| formula | symmetry | system | method | surface energy [J/m2] | experimental value |
|---|---|---|---|---|---|
| rock-salt HfC(110) surface | - | 9.9 Å thin film | GGA-PBE | 3.6 | HfC (phase not stated): mean surface energy 1.825 J/m² (1773 K, multiphase equilibrium) |
| ζ-Fe2N-type W2C(001) surface | - | 5.2 Å thin film | PET-OMAD-S (machine-learned potential) | 3.4 | - |
| ZrTa2C3 | P-3m1 | (10-10) surface, 8.3 Å film | GGA-PBEsol | 4.0 | - |
| YScN2 | C2/m | (010) surface, 5.0 Å film | MACE-MPA-0 (machine-learned potential) | 2.4 | - |